crystal  symmetry  method  spectral bandwidth of optical hyperbolicity [eV]  CIELAB chroma  L*  a*  CIE b*  minimum principal-axis plasma energy ħω_p,min [eV]
BiAuPd₂  Fm-3m  r2SCAN  0.00  3  79  0.00  3  6.18
SnMo₃Nb₃Si  R3  r2SCAN+rVV10  0.00  2  81  0.00  2  3.02